chalcocyanite (copper sulfate) was studied in r²SCAN, where its calculated least direct gap equals 1.28 eV.